Simulation summary

Compound, Symmetry, Case, Theory, Remark, Result
AlCpCl adsorbed on Al-terminated Al3Ta(110), -, -, rev-vdW-DF2, -, net Bader charge on the adsorbate -0.49 e; work function change on adsorption (one adsorbate per 1.4 nm²) -0.30 eV; highest harmonic wavenumber of the adsorbate 3132 cm-1
(2×1)-reconstructed Si(100) carrying one H on every dimer atom, -, "etch step (*Si)2(*SiH)Si(OH) + H2O(g) + H2O(g) → (*Si)2Si(OH)2 + *SiH2 + H2O(g) (H2O breaking the Si-Si dimer bond, with a second H2O as the proton's relay), 1.18 nm² cell", ωB97M-V//r2SCAN+rVV10 with a CCSD(T) cluster correction, not checked against measurements, "co-adsorption energy of both molecules before reaction (negative if bound) -0.80 eV; reaction energy (from the separated reactants to the separated products) -1.09 eV; reaction energy (from the separated reactants to the adsorbed products, before desorption) -1.34 eV; desorption energy of the gaseous product 0.25 eV"
hydrogenated amorphous silicon carbonitride (SiCN:H) with 39% H (modelled as Si36N22C28H54), -, "reaction Si-C + H2 → Si-H + H-C of one molecule with one Si-C bond, at one 1.89 Å bond picked as typical, with the attacked Si bonded to 1 N and 3 C, and the leaving C to 4 Si at angles of 89°, 104° and 132° to the bond", rev-vdW-DF2 on r2SCAN+rVV10 geometries, not checked against measurements; the glass is a bond-switching model, energy of the molecule beside the bond before it reacts (relative to the free gas and the empty glass) 0.11 eV
the aqueous cleavage of the Si-Br bond of Si(SiH3)3-Br (a cluster model of silicon after a halogen's etch) by acid hydrolysis with H3O⁺, -, "3 further explicit waters, etchant at 1 mol/L, associative path", ωB97M-V/SMD//B3LYP-D4, "this method missed its lab check; a structure keeps a stray imaginary mode; probably too high, as the hydronium must stay beside the bond", electronic energy of the reactant complex relative to the separated reactants -20.4 kJ/mol
the reaction AlH3F* + TiF3* → TiHF3* + AlH2F* on Al-terminated Al3Ti(110), -, -, harmonic transition-state theory on rev-vdW-DF2, this method missed its lab check on barriers, "log10 of the forward rate constant in s⁻¹ (200 °C, per site at unit coverages) 9.9; log10 of the forward rate constant in s⁻¹ (300 °C, per site at unit coverages) 10.4; log10 of the forward rate constant in s⁻¹ (400 °C, per site at unit coverages) 10.7; log10 of the backward rate constant in s⁻¹ (300 °C, per site at unit coverages) 5.5"
interstitial O in amorphous In-Ga oxide (In:Ga = 1:1), -, "at a site where it rests at charge 0 as a peroxide ion, with O bonded to In at 2.24 Å, In at 2.39 Å, In at 2.63 Å, and O bonded to In at 2.13 Å, In at 2.17 Å, Ga at 2.34 Å", HSE06, "a learned potential made the glass; not checked against measurements, and a related check on crystals missed; the RPA puts such levels lower in energy; one site in one model", transition level below conduction band (0/-2) 1.10 eV
"non-polar orthorhombic (Pbcn) HfO2 with Y on 6.25% of the cation sites, Ti on 3.12% of the cation sites and compensating vacancies on 1.56% of the O sites", -, "stress-free, one quasi-random Hf29Y2TiO63 cell", r2SCAN, not checked against measurements, energy relative to the polar Pca21 phase 40.7 meV per formula unit
β-Si3N4, -, "substitutional chromium on the silicon site, charge -2, spin 2, about Cs symmetry, nucleus: Si with 4 N at 1.64 to 1.76 Å, 3.08 Å from the atom with the most spin, mean of 2 alike", HSE06, -, net spin on the atom (in its Voronoi cell) 0.019 electrons; net s spin on the atom (in its PAW sphere) 0.003 electrons; net p spin on the atom (in its PAW sphere) 0.005 electrons; net d spin on the atom (in its PAW sphere) 0.005 electrons
Ga–As bond cleavage in GaCl2(H2O)-AsH2 (a cluster model of GaAs) by HCl in aqueous solution, -, "3 further explicit waters, etchant at 1 mol/L, its parts already together, a path on which the metal first binds the new group", PBE0-D3(BJ)/SMD//B3LYP-D4, "this method missed its lab check; in ωB97M-V/SMD it lies below a neighboring minimum, so is no barrier from that side; includes the metal's uptake of water; the metal may hold too few waters", "Gibbs energy of the third transition state relative to the separated reactants (Ga-As breaks, 25 °C) 6.1 kJ/mol"
Rh, Fm-3m, "kink in the B step (close-packed, with a triangular microfacet) on the (111) surface, unreconstructed, from the vicinal (9 11 5) surface with kinks 6.7 Å apart and terraces 7.7 Å wide, mean over the Rh atoms with 11 neighbours within 3.20 Å", PBEsol, -, outward displacement from the bulk site (normal to the vicinal surface) 0.03 Å; mean change in its bond lengths from the bulk -0.2 %; centre of its occupied d states (relative to the Fermi level) -2.95 eV
the gas-phase dissociation Rh(Me-amd)(C2H4)⁺ → Rh(Me-amd)⁺ + C2H4, -, "Me-amd: N,N'-dimethylacetamidinato", ωB97M-V//ωB97X-D3(BJ), not checked against measurements, dissociation energy at 0 K 1.68 eV
one adsorbed Mo atom on an Ta(110) substrate, -, -, transition-state theory on PBEsol with r2SCAN+rVV10's prefactor, the same calculation in r2SCAN+rVV10 missed its lab check on barriers, rate per path of hopping in the easiest direction (25 °C) 97 s⁻¹; rate per path of hopping in the easiest direction (100 °C) 12000 s⁻¹; rate per path of hopping in the easiest direction (250 °C) 3.1e+06 s⁻¹; rate per path of hopping in the easiest direction (400 °C) 6.6e+07 s⁻¹
titanium–rhodium neutral-atom pair in isolation, -, "lowest electronic state found, classical scattering by the repulsive part of the potential, by centre-of-mass energy", scalar-relativistic CCSD(T), "not checked against measurements; less sure, as one determinant describes the pair poorly", momentum-transfer cross section (at 100 eV) 3.63 Å²; momentum-transfer cross section (at 300 eV) 2.37 Å²; momentum-transfer cross section (at 1000 eV) 1.35 Å²; momentum-transfer cross section (at 3000 eV) 0.693 Å²
MoP (molybdenum phosphide), P-6m2, "free-standing 3.02 nm thick (0001) film, 19 atomic layers, both faces P-terminated", r2SCAN, this method missed its lab check on elements' work functions, work function 5.63 eV
vapor-phase abstraction reaction of HfI4 with hydrogen atoms producing HfI3 and HI, -, -, r2SCAN-D4//ωB97X-D3(BJ), the same calculation in ωB97M-V missed its lab check on transition metals' reaction enthalpies; strong spin-orbit coupling is left out, reaction enthalpy at 298 K 52.8 kJ/mol
gaseous bis(tert-butylimido)bis(dimethylamido)molybdenum (Mo(NtBu)2(NMe2)2), -, "C atom (bonded to 3 H and N; one of 4 alike), isolated molecule", HSE06 ΔSCF on r2SCAN+rVV10 geometries, "its lab check passed, but lacked some of these elements", "core-level C 1s binding energy (from the vacuum level, calibrated to one measured line) 290.78 eV; core-level C 1s binding-energy shift (relative to C bonded to 4 H in gaseous CH4) -0.06 eV"
a free-standing (001) film of 6 cation layers cut from tetragonal (P42/nmc) Hf0.5Zr0.5O2, -, "indexed on a 3.6 × 3.6 × 5.2 Å cell, Hf and Zr in alternate planes, with 2 × (O replaced by NH) on each face per 26 Å² cell", r2SCAN+rVV10, not checked against measurements; it may have no barrier to the lower form; only metastable, "mean cation Bader charge in cation layer 1 (counted from the surface, mean of both faces) 2.52 e; mean cation Bader charge in cation layer 2 (counted from the surface, mean of both faces) 2.67 e; mean cation Bader charge in cation layer 3 (counted from the surface, mean of both faces) 2.67 e"
gas-phase reaction SnH2(py) → SnH2 + pyridine, -, py: pyridine, PBE0-D3(BJ), not checked against measurements, bond dissociation enthalpy at 298 K 95.5 kJ/mol; reaction entropy at 298 K and 1 bar 132 J/(mol K)
a-InGaZnO4 obtained at a quenching rate of 270 K ps⁻¹, -, "Ga atom (bonded to 4 O; to 5 O without the defect; 2.35 Å from the defect) at an O vacancy (charge 0; the missing O was bonded to 1 In, 2 Ga and 1 Zn; nearest metals Ga at 1.5 Å, Zn at 1.7 Å, Ga at 2.4 Å, In at 2.5 Å and In at 3.5 Å)", HSE06 on r2SCAN geometries, such values missed their lab check; a learned potential made the glass, quadrupole coupling C_Q of ⁷¹Ga 13.8 MHz
Ti6O (titanium oxide), P-31c, r2SCAN structure, r2SCAN, -, mean Fermi velocity 2.36 ×10⁵ m/s
intermetallic Al3V, I4/mmm, "stoichiometric crystal, D022 structure", PBEsol + transition-state theory with r2SCAN vibrations, the same calculation in r2SCAN missed its lab check on diffusion in compounds; a lower path may exist, Arrhenius activation energy at 300 °C of the net-transport (not tracer) diffusivity of V (along c) 4.08 eV; log10 of the net-transport (not tracer) diffusivity of V in cm²/s at 100 °C (along c) -54.6; log10 of the net-transport (not tracer) diffusivity of V in cm²/s at 300 °C (along c) -35.4; log10 of the net-transport (not tracer) diffusivity of V in cm²/s at 400 °C (along c) -30.0
clean RuAl(110) slab, -, "N atom (bonded to 3 C, and to Ru of the surface) of intact adsorbed NMe3, coverage 1.00 per nm²", PBEsol ΔSCF on r2SCAN+rVV10 geometries, "its lab check passed, but had no case like this", "core-level N 1s binding energy (from the Fermi level, calibrated to one measured line) 400.29 eV"
bare NiAl(110), -, "F atom (bonded to Al of the surface) of reacted SF4 (split into S (on Al and Ni), 2 × F (on Al and Ni) and 2 × F (on Al)), coverage 1.08 per nm²", r2SCAN+rVV10, other products may be lower, bond length F-Al (to the surface) 1.73 Å; height above the adsorbate-free surface's top heavy atom 1.4 Å
wurtzite-type Al0.67Sc0.33N(0001) capacitor with N-terminated NbN(111) electrodes at zero bias, -, "8 cation planes thick, ordered alloy with zigzag chains of the rarer cation, rock-salt NbN strained to fit the film, abrupt single-domain model", TASK on r2SCAN+rVV10 geometries, the same calculation in r2SCAN+rVV10 missed its lab check; the electrode is strained by up to 5.0%; an electrode reconstructed; includes any change in the interface's bonding, change in the electron barrier on polarization switching (pointing away from the electrode minus toward it) 0.10 eV